Within MACE-MPA-0 (machine-learned potential), cubic perovskite SrTaO3 (Pm-3m) is found to have an energy of formation of -3.02 eV/atom. ZnSnO2 (P4/nmm) (4 + 4 superlattice) was studied in PBE+D3(BJ), where its energy of formation equals -1.20 eV/atom. A 2D sheet of HfS2 (bilayer, 180° twist, S on top of S) was studied in PBE+D3(BJ), where its ionization energy equals 6.32 eV. Within PBE, ZnCdTi2C2Se2 (Pmm2) (superlattice with 2/2 periodicity) is found to have a mean distance from Zn to its 2 nearest neighbours of 2.036 Å. Within SevenNet-0 (machine-learned potential), VGeO4 (P-42_1m) (superlattice with 2/2 periodicity) is found to have a bulk modulus of 210 GPa. Within r²SCAN, zinc-blende AlAs is found to have a shear modulus (Hill average) of 45.26 GPa, a Young's modulus (Hill average) of 113.4 GPa, an elastic constant C11 of 117.6 GPa, an elastic constant C12 of 55.98 GPa, an elastic constant C44 of 58.56 GPa and a Poisson's ratio (Hill average) of 0.253. Experimentally, AlAs (F-43m) has a shear modulus of 42.4 GPa, a Young's modulus of 116 GPa, a C11 of 119.9 GPa (zincblende), a C12 of 57.5 GPa (zincblende), a C44 of 59.4 GPa (cubic, 298 K) and a Poisson's ratio of 0.26 (zincblende). Within HSE06, ordered Mg0.5Zn0.5S (P3m1) is found to have a calculated band gap of 3.73 eV. A sheet of MoSeTe (two layers, parallel, Te over a hollow) was studied in LDA, where its calculated band gap equals 0.77 eV. NbCrAlC (P6_3mc) was studied in PBEsol, where its density of states within about 0.4 eV of the Fermi level equals 0.580 states/eV per atom. A 2D sheet of SnSb2Te4 (parallel bilayer, Te-on-Sb stacking) was studied in LDA, where its electron affinity equals 4.65 eV. Within PBE+D3+SOC, a 2D sheet of ordered GaSe0.5S0.5 (bilayer, 180° twist, S above a hollow site) (remark: doubtful) is found to have an ionization energy of 5.41 eV. Within PBE+D3(BJ), Tl2Ga2SSe3 (P3m1) is found to have a lattice constant a of 3.905 Å, a lattice constant c of 16.12 Å, a density of 6.375 g/cm³, a mean distance to the nearest neighbour of 2.572 Å and a mean distance from Ga to its 4 nearest neighbours of 2.542 Å. Within PBEsol, WGeSi (I4mm) is found to have an energy of formation of -0.21 eV/atom. TaWS2Se2 (Pm) was studied in PBE+D3(BJ), where its energy of formation equals -0.86 eV/atom. Within PBE, TaWSiGe (Pmm2) (2 + 2 superlattice) is found to have a mean distance from Ta to its 6 nearest neighbours of 2.679 Å. A sheet of NbNBr was studied in MS2, where its calculated band gap equals 0.00 eV. Within SevenNet-l3i5 (machine-learned potential), HfTiO4 (Pmma) (2 + 2 superlattice) is found to have a volume of 12.9 Å³/atom. Within PBE+D3(BJ), MoWS3Se (P3m1) (superlattice with 1/1 periodicity) is found to have a density of 7.026 g/cm³, a mean distance to the nearest neighbour of 2.425 Å, a lattice constant a of 3.181 Å, a lattice constant c of 12.27 Å, a mean distance from Mo to its 6 nearest neighbours of 2.458 Å and a mean distance from W to its 6 nearest neighbours of 2.413 Å. LiAgTa2O6 (R32) (superlattice with 1/1 periodicity) was studied in MACE-MPA-0 (machine-learned potential), where its volume equals 11.8 Å³/atom. Within LDA, a 2D sheet of InPN2 (parallel bilayer, N-on-In stacking) (remark: doubtful) is found to have a work function of 4.39 eV. A sheet of InGaSe2 (two layers, turned 180°, Se over a hollow) was studied in LDA (remark: doubtful), where its ionization energy equals 5.93 eV. Within PBE, Mg2AuAgZnCd (P3m1) (2 + 2 superlattice) is found to have a calculated band gap of 0.00 eV. hexagonal close-packed Pd was studied in PBEsol, where its Drude plasma energy (mean over directions) equals 6.634 eV, its Drude plasma energy (in the basal plane) equals 6.608 eV, its Drude plasma energy (along c) equals 6.685 eV, its resistivity times mean free path, ρλ (mean over directions) equals 4.087 10⁻¹⁶ Ω m², its resistivity times mean free path, ρλ (in the basal plane) equals 3.897 10⁻¹⁶ Ω m² and its resistivity times mean free path, ρλ (along c) equals 4.530 10⁻¹⁶ Ω m². Experiment gives Pd (Fm-3m) a plasma energy of 5.5 eV, a plasma energy of 6.5 eV (crystalline, Drude fit) and a plasma energy of 5.67 eV (from infrared Drude fit, optical). Within LDA, In2Ga2P2BiSb (P3m1) (superlattice with 1/1 periodicity) is found to have a volume of 26.9 Å³/atom. Within LDA, Ti2TaNbMo4 (P21/m) (2 + 2 superlattice) (remark: doubtful: it includes the strain energy of another functional's geometry) is found to have an energy of formation of -0.07 eV/atom. A 2D sheet of BiAsSe2Te (two monolayers stacked with a 180° twist, tellurium above bismuth) was studied in PBE+D3(BJ) (remark: doubtful), where its electron affinity equals 5.22 eV. Within HSE06, a sheet of InS (two layers, turned 180°, S over a hollow) is found to have an electron affinity of 4.36 eV. Within HSE06@PBE, Mg2RbAgF6 (P4/mmm) (superlattice with 1/1 periodicity) is found to have a calculated band gap of 5.16 eV. CsSnBrI2 perovskite (P4/mmm) was studied in PBEsol, where its shear modulus (Hill average) equals 8.68 GPa, its Young's modulus (Hill average) equals 22.55 GPa, its elastic constant C11 equals 45.59 GPa, its elastic constant C12 equals 4.46 GPa, its elastic constant C13 equals 5.24 GPa and its elastic constant C33 equals 47.37 GPa. Within HSE06, a 2D sheet of MoTe2 (two monolayers in the same orientation, tellurium above tellurium) is found to have a calculated band gap of 1.59 eV. Within PET-MAD-S 1.6 (machine-learned potential), WGe2 (I4/mmm) is found to have a volume of 15.0 Å³/atom. Ta4Nb2C3N3 (P-62m) (superlattice with 1/1 periodicity) was studied in PET-OMat-S (machine-learned potential), where its volume equals 11.3 Å³/atom.